Within rev-vdW-DF2 on r²SCAN+rVV10 geometries, one Xe atom in GeS2 in the amorphous state (most stable site in a single supercell, center 3.11 Å from the nearest unperturbed host atom, shortest guest–host distance d(Xe–Ge) = 3.43 Å) (remark: not checked against measurements; a learned potential made the glass) is found to have a dissolution energy (referenced to the free gas, negative if favorable) of -0.12 eV.
The point defect Ge(i) in tantalum boride TaB2 (P6/mmm) was studied in RPBE on r²SCAN geometries (remark: not checked against measurements; it pushes an atom of B off its site), where its Ge defect formation energy (reference: elemental bulk Ge) equals 9.49 eV.
Within DD-PBE0 on r²SCAN geometries, Ni_i in amorphous ZrSiO4 (charge +3, Fermi level at the gap centre, ⟨lowest-energy site⟩ averaged over the simulation cells) (remark: not checked against measurements; a learned potential made the glass; charge or spin leaves the guest in some cells; an electronic state is unsure; this method may prefer other sites) is found to have a solution energy relative to an isolated Ni atom of -2.01 eV.
Within r²SCAN+rVV10 on rescaled r²SCAN geometries, F trapped at a vacancy of C in hafnium carbide HfC (Fm-3m) (F neighboring 6 Hf, incl. C vacancy formation, μ_F from HF with H2 as product, μ_C from pure C) (remark: not checked against measurements) is found to have a dissolution energy neglecting zero-point vibrations of -0.59 eV and an impurity solution energy after r2SCAN zero-point correction of -0.66 eV.
The point defect Ca(Ti) in titanium silicide TiSi (Pnma) was studied in PBEsol on r²SCAN geometries (remark: not checked against measurements), where its Ca impurity formation energy, referenced to bulk Ca and bulk Ti equals 2.37 eV.
S trapped at a vacancy of Ir in IrSi (Pnma) (S next to 4 Si and 1 Ir, including the vacancy's formation, S taken from H2S with release of H2, removed Ir referred to the pure element) was studied in RPBE on rescaled r²SCAN geometries (remark: not checked against measurements), where its dissolution energy neglecting zero-point vibrations equals 2.67 eV and its impurity solution energy after r2SCAN zero-point correction equals 2.59 eV.
Within r2SCAN, the point defect Li(Pt) in PtAl2 intermetallic (Fm-3m) (remark: not checked against measurements) is found to have a Li impurity formation energy, referenced to bulk Li and bulk Pt of 3.73 eV.
Within r2SCAN, the point defect Ga(W) in tungsten nitride WN (Pm-3m) (element-rich limits at μi = μi(pure element) or where a vacancy formation energy reaches zero, other compounds neglected) (remark: not checked against measurements) is found to have a dissolution energy of Ga from bulk Ga (W-rich) of 2.72 eV and a dissolution energy of Ga from bulk Ga (N-rich) of 1.76 eV.
The point defect Co(i) in zirconium carbide ZrC (Fm-3m) was studied in r2SCAN (remark: not checked against measurements), where its Co defect formation energy (reference: elemental bulk Co) equals 5.06 eV.
Within rev-vdW-DF2 on r²SCAN+rVV10 geometries, one He atom in borosilicate glass (Si30B8O72 model, Si:B = 15:4) (most stable site in a single supercell, center 3.18 Å from the nearest unperturbed host atom, shortest guest–host distance d(He–O) = 3.19 Å) (remark: not checked against measurements; the glass is a bond-switching model) is found to have a dissolution energy (referenced to the free gas, negative if favorable) of -0.07 eV.
Interstitial Na in NbN (P-6m2) was studied in PBEsol on r²SCAN geometries (remark: not checked against measurements; a structure wasn't relaxed in its final electronic state), where its Na defect formation energy (reference: elemental bulk Na) equals 10.06 eV.
Within RPBE on r²SCAN geometries, the point defect Cu(Ru) in Ru2Al3 intermetallic (I4/mmm) (remark: not checked against measurements) is found to have a Cu impurity formation energy, referenced to bulk Cu and bulk Ru of 1.12 eV.
The point defect Cd(C) in niobium carbide NbC (Fm-3m) (element-rich limits at μi = μi(pure element) or where a vacancy formation energy reaches zero, other compounds neglected) was studied in r2SCAN (remark: not checked against measurements), where its dissolution energy of Cd from bulk Cd (Nb-rich) equals 6.12 eV and its dissolution energy of Cd from bulk Cd (C-rich) equals 6.18 eV.
Within PBEsol on r²SCAN geometries, the point defect Pt(Nb) in NbAl3 intermetallic (I4/mmm) (remark: not checked against measurements) is found to have a Pt impurity formation energy, referenced to bulk Pt and bulk Nb of 0.33 eV.
Mo_i in amorphous WO3 (charge +6, Fermi level at the gap centre, ⟨lowest-energy site⟩ averaged over the simulation cells) was studied in HSE06 on r²SCAN geometries (remark: not checked against measurements; a learned potential made the glass; the glass settled further in some cells), where its solution energy relative to an isolated Mo atom equals -14.75 eV.
Within r²SCAN+rVV10 on rescaled r²SCAN geometries, interstitial B in VC (Fm-3m) (most stable site, B next to 4 C and 4 V, B taken from α-rhombohedral B) (remark: not checked against measurements; run without spin, though r2SCAN would give the crystal moments) is found to have a dissolution energy neglecting zero-point vibrations of 1.80 eV.
Within r2SCAN, interstitial Mo in Ni2Si (Pnma) (remark: not checked against measurements; it pushes an atom of Ni off its site) is found to have a Mo defect formation energy (reference: elemental bulk Mo) of 3.89 eV.
The point defect Cl(i) in V (Im-3m) (ground-state configuration, Cl adjacent to 6 V, Cl2 gas as the Cl reservoir) was studied in r2SCAN (remark: not checked against measurements; run without spin, though r2SCAN would give the crystal moments), where its dissolution energy neglecting zero-point vibrations equals 0.73 eV and its solution energy E_sol including zero-point energy equals 0.79 eV.
Within HSE06 on r²SCAN geometries, an extra Y atom in porous organosilicate glass (SiCOH) with two methyl groups to three Si (charge +2, Fermi level at the gap centre, ⟨lowest-energy site⟩ averaged over the simulation cells) (remark: not checked against measurements; the glass is a bond-switching model) is found to have a solution energy relative to an isolated Y atom of -3.48 eV.
Li on Ti's site in RuTi (Pm-3m) was studied in r2SCAN (remark: not checked against measurements; may not be converged with the cell's size), where its Li impurity formation energy, referenced to bulk Li and bulk Ti equals 1.71 eV.
The point defect Re(Rh) in rhodium silicide RhSi (Pnma) (element-rich limits at μi = μi(pure element) or where a vacancy formation energy reaches zero, other compounds neglected) was studied in RPBE on r²SCAN geometries (remark: not checked against measurements), where its dissolution energy of Re from bulk Re (Rh-rich) equals 1.58 eV and its dissolution energy of Re from bulk Re (Si-rich) equals 0.00 eV.
interstitial Y in a-SiCN:H with 21 at.% H (charge +1, Fermi level at the gap centre, ⟨lowest-energy site⟩ averaged over the simulation cells) was studied in HSE06 on r²SCAN geometries (remark: not checked against measurements; the glass is a bond-switching model; the guest binds to a flaw of the glass in some cells; the glass settled further in some cells), where its solution energy relative to an isolated Y atom equals -6.08 eV.
an extra Rh atom in organosilicate glass (SiCOH) with CH2 as a quarter of its bridges (charge -1, Fermi level at mid-gap, mean over cells' lowest sites) was studied in r²SCAN+rVV10 on r²SCAN geometries (remark: not checked against measurements; the glass is a bond-switching model), where its solution energy with respect to elemental bulk Rh equals 4.03 eV and its solution energy relative to an isolated Rh atom equals -1.76 eV.
Within r2SCAN, Mg_i in amorphous Ta75Si25 (geometry-optimized from the largest cavities, site average) (remark: not checked against measurements; a learned potential made the glass) is found to have a solution energy with respect to elemental bulk Mg of 2.47 eV.